HSE06 on r²SCAN+rVV10 geometries run on polar orthorhombic (Pca21) ZrO2 with Y on 6.25% of the cation sites and compensating vacancies on 1.56% of the O sites, (111) film at -3% biaxial strain, one quasi-random Zr30Y2O63 cell (remark: not checked against measurements) finished: calculated band gap (counting any defect levels) = 4.79 eV
transition-state theory with Eckart tunneling on ωB97M-V//ωB97X-D3(BJ) run on gas-phase reaction Si(CH3)3(NHSi(CH3)3) + Si(NH2)4 → Si(CH3)3(NH2) + Si(CH3)3(NHSi(NH2)3), second reactant: a molecular model of an amino group; surface modeled: silicon nitride (remark: not checked against measurements; part of the path wasn't followed, so the barrier may be higher) finished: log10 of the reaction probability per collision (100 °C, high-pressure limit) = -25.0, log10 of the reaction probability per collision (200 °C, high-pressure limit) = -21.4, log10 of the reaction probability per collision (300 °C, high-pressure limit) = -19.1, log10 of the reaction probability per collision (400 °C, high-pressure limit) = -17.4
r2SCAN run on Zn_Si substitutional defect at the (112) symmetric [1-10]-tilt grain boundary in C11b MoSi2, substitutional at the most compressed Si site, one solute per 0.82 nm² (remark: not checked against measurements) finished: segregation energy from a substitutional site in bulk MoSi2 (negative if bound) = -0.07 eV
r2SCAN run on orthorhombic NiSi (#62), isolated 1.84 nm thick (010) slab, slab of 11 atomic layers, ordered N adlayer (3.5 atoms/nm²) on the top surface finished: height of N above the film's highest atom = 0.41 Å, shortest distance from adsorbed N to Si = 1.73 Å, shortest distance from adsorbed N to Ni = 2.06 Å
transition-state theory on r²SCAN+rVV10 run on amorphous SiO2 film surface with an areal OH density of 4.1/nm², reaction O-[C4H12NSi]* + Ru(acac)3 → O-Ru(acac)2* + [C4H12NSi]acac (Ru(acac)3 = tris(acetylacetonato)ruthenium) at a full inhibitor layer of bis(dimethylamino)dimethylsilane (bound by SiMe2(NMe2)2 + H* → SiC4H12N* + C2H7N; 2.1 per nm²), lateral cell area 1.45 nm², under 10 Pa of gas (remark: not checked against measurements; a higher saddle may lie on the way; crowded by its periodic images; one patch of a glass that a learned potential made; the slab has a lower form; with estimated vibrations) finished: log10 of the net rate per site in s⁻¹, ignoring competing reactions (150 °C) = -38.3, log10 of the net rate per site in s⁻¹, ignoring competing reactions (250 °C) = -31.9, log10 of the net rate per site in s⁻¹, ignoring competing reactions (350 °C) = -27.6
RPBE + defect scattering theory run on Al5Mo (R-3c), off-center Cl on Mo's site (remark: not checked against measurements) finished: residual resistivity in the dilute limit (averaged over directions) = 68.4 μΩ cm per at.%
RPBE//rev-vdW-DF2 run on reaction Ni(dmap)2(g) + 2 SiH3N(CH3)2(g) → NiSi2(s) + CH3N(CH3)CH2C(CH3)O(g) + CH3CHCH2(g) + 3 CH3NCH2(g) + 4 H2(g) + H2O(g), dmap: 1-dimethylamino-2-propoxide (remark: this method missed its lab check, putting depositions too far uphill) finished: electronic reaction energy = 1.57 eV, reaction free energy with each gas at 1 bar (200 °C) = -4.32 eV, reaction free energy with each gas at 1 bar (300 °C) = -5.39 eV, reaction free energy with each gas at 1 bar (400 °C) = -6.46 eV
r²SCAN + T-matrix and Boltzmann transport run on rhombohedral ZnInGaO4 (#160), H_{O}, 1 × 10²⁰ cm⁻³ defects of charge +1 on oxygen sites surrounded by 1 Ga and 3 Zn, ordered structural model, phonon scattering by carriers ignored, mean over crystal directions (remark: this method missed its lab check on dopants that give free carriers; the real, disordered material conducts heat much less well) finished: lattice thermal conductivity at 300 K (with only the defect's mass change) = 24.7 W/(m K)
PBEsol run on AlN (wurtzite), Ca content 16.7% and Zr content 16.7% of cation sites, (0001)-oriented film at -2% biaxial strain, single Al32Ca8Zr8N48 special quasirandom structure (remark: the same calculation in r2SCAN+rVV10 missed its lab check) finished: optical permittivity perpendicular to c = 5.61, optical permittivity along c = 5.79
HSE06//r²SCAN+rVV10 run on isolated W adatom on the bare MgO(100) surface (remark: the same calculation in r2SCAN+rVV10 missed its lab check on barriers; assumes that the spin changes freely along the path) finished: hopping diffusion barrier in the easiest direction = 0.822 eV
ωB97M-V/SMD//B3LYP-D4 with no outer waters run on aqueous [Cr(OH)4(H2O)2]⁻, octahedral, quartet finished: HOMO energy = -8.835 eV, LUMO energy (may be a diffuse state) = 0.729 eV, continuum solvation energy = -387.0 kJ/mol, dipole moment (about the center of mass) = 5.25 D
HSE06 ΔSCF on r²SCAN+rVV10 geometries run on bare β-Si3N4(0001), surface N atom (bonded to 2 Si, and to Ga of the adsorbate; 0.4 Å below the adsorbate-free surface's top heavy atom; one of 3 alike) beside reacted GaMe3 (split into Ga (on N) and 3 × CH3 (on Si)), coverage 0.67 per nm² (remark: its lab check passed, but had no case like this; the surface is metastable, as it has a lower form; other products may be lower) finished: core-level N 1s binding energy (from the vacuum level of the adsorbate-free surface, calibrated to one measured line) = 402.66 eV, core-level N 1s binding-energy shift (relative to the substrate's own line) = 0.00 eV
RPBE ΔSCF on r²SCAN+rVV10 geometries run on Ir(111)-(2×2) with 0.25 ML of O in fcc sites, Si atom (in CH3Cl2Si; bonded to C and 2 Cl, and to O of the surface) of reacted SiMeCl3 (split into CH3Cl2Si (on Ir and O) and Cl (on Ir)), 0.98 nm⁻² coverage (remark: not checked against measurements; other products may be lower) finished: core-level Si 2p3/2 binding-energy shift (relative to Si bonded to C and 3 Cl in gaseous SiMeCl3, after adding the adsorbate-free surface's work function) = -2.12 eV
B2GP-PLYP-D3(BJ)//ωB97X-D3(BJ) run on gaseous Hf(MeCp)2, name: bis(methylcyclopentadienyl)hafnium (remark: not checked against measurements; more diffuse functions might bind the anion more) finished: anion vertical detachment energy = 0.17 eV
rev-vdW-DF2 run on surface reaction SiF3I* → SiF2I* + F* on the Ni-terminated δ-Ni2Si(100) surface (axes b < a < c) (remark: not checked against measurements; a bond is so stretched that an adsorbate may be little more than its pieces) finished: reaction energy (each species adsorbed separately) = -0.80 eV
HSE06 (relaxed in HSE06) run on interstitial H in non-crystalline Ga-Zn oxide of metal ratio Ga:Zn = 5:1 (remark: a learned potential made the glass; not checked against measurements; the RPA puts such levels lower in energy; some of its traps are shallow in r2SCAN, and may ionise in a larger cell) finished: standard deviation over sites of the transition level (+1/-1) = 0.17 eV, standard deviation over sites of the transition level (+1/-1, after any downhill hop at each charge) = 0.17 eV
optB88-vdW//rev-vdW-DF2 run on reaction RuCp2* → Ru(Cp)* + (Cp)* on Ru(0001) precovered with 5.0 O per nm², slab area 1.59 × 10⁻¹⁴ cm² per cell (remark: the same calculation in rev-vdW-DF2 missed its lab check on clean surfaces' barriers; DFT didn't follow the whole path) finished: activation barrier from the adsorbed reactant = 1.46 eV, energy of the transition state relative to the gas-phase reactant = 0.35 eV
HSE06 on r²SCAN+rVV10 geometries run on monoclinic ZrO2 (P21/c) alloyed with Sc and Nb at 6.25% and 6.25% of the metal sites, respectively, no applied stress, one SQS realization with cell contents Zr28Sc2Nb2O64 (remark: not checked against measurements) finished: calculated band gap (counting any defect levels) = 4.61 eV
PBE0-D3(BJ)//ωB97X-D3(BJ) run on the gas-phase dissociative ionization e⁻ + HfBr → Hf⁺ + Br + 2 e⁻ (remark: not checked against measurements; includes a large, rough spin-orbit shift; an atom's spin-orbit lowering may be too small) finished: thermochemical threshold energy at 0 K = 10.91 eV
rev-vdW-DF2//r²SCAN+rVV10 run on bare C54-TiSi2(001), reaction Hf(OiPr)4 → C12H27HfO4* + H* (by C-H scission; Hf(OiPr)4 = tetraisopropoxohafnium), 1.57 nm² cell (remark: not checked against measurements; the slab has a lower form) finished: reaction energy (from the separated reactants to the adsorbed products) = -2.96 eV
ωB97X-D3(BJ) run on gaseous RhF2⁺, triplet, cation of: rhodium difluoride finished: harmonic wavenumber (mode 1 of 4 in ascending order) = 188 cm-1, harmonic wavenumber (mode 2 of 4 in ascending order) = 188 cm-1, harmonic wavenumber (mode 3 of 4 in ascending order) = 784 cm-1, harmonic wavenumber (mode 4 of 4 in ascending order) = 824 cm-1
r2SCAN run on cubic Al (#225), molybdenum on the aluminum sublattice at the γ_us configuration for (111) slip by 1/6[11-2] finished: distance from Mo to its nearest atom (on the site nearest the fault plane) = 2.716 Å, distance from Mo to its nearest atom (far from the fault) = 2.768 Å, relaxation volume (far from the fault) = -2.7 Å³
LDA run on perovskite phase of KNbO3, epitaxial (001) film at -3% misfit strain, P4mm symmetry, a_pc ≤ b_pc, single-domain state at 0 K, strain held fixed (remark: the same calculation in r2SCAN+rVV10 missed its lab check; the cell is polar, so this may be a frozen ferroelectric's response) finished: permittivity between fields of ±1 MV/cm (normal to the film) = 14.2, polarization induced by 1 MV/cm (normal to the film, in the stiffer sense) = 1.17 μC/cm², energy density stored at 1 MV/cm (normal to the film, in the stiffer sense) = 0.58 J/cm³
DD-PBE0 run on amorphous Ga2O3 with one O atom replaced by N, at an O site with original Ga–O bond lengths of 1.82, 1.84 and 1.89 Å (remark: a learned potential made the glass; not checked against measurements, and a related check on crystals missed; a single hole may be bound too weakly; one site in one model) finished: effective correlation energy U = -0.38 eV